Computed values

We ran r2SCAN on defect complex of C_O and H near the interface of amorphous SiO$_2$ on amorphous InGaZnO$_4$ (distance from interface 1 into the amorphous InGaZnO$_4$: 1.7 Å) (remark: one site in one model; includes a wider rearrangement of the stack; not checked against measurements) and found that its binding energy (positive if bound) relative to a free H atom (charge +2 before and after) is 2.11 eV and its binding energy (positive if bound) relative to a free H atom (charge +1 before and after) is 2.79 eV. When the P_Si–H complex near the interface between SiO$_2$ and the polar faces of 4H-SiC (3.2 Å deep in 4H-SiC, interface 1, Si-face (0001) 4H-SiC/SiO$_2$) is calculated with r2SCAN (remark: one site in one model; the passivant doesn't stay bonded at the defect; not checked against measurements), the binding energy (positive if bound) relative to a free H atom (Fermi level at the VBM of 4H-SiC) is 1.06 eV. When a two-Si-coordinated N dangling bond with extra H near the interface of Si$_3$N$_4$ and the polar faces of Al$_{0.25}$Ga$_{0.75}$N (depth 4.6 Å in a-Si$_3$N$_4$ from interface 2 with the N face (000-1) of Al$_{0.25}$Ga$_{0.75}$N) is calculated with HISS (remark: one site in one model; the defect moves or rebonds away from this site; a lower structure may be missing; not checked against measurements), the binding energy (positive if bound) relative to a free H atom (Fermi level at the VBM of Al0.25Ga0.75N) is 3.37 eV.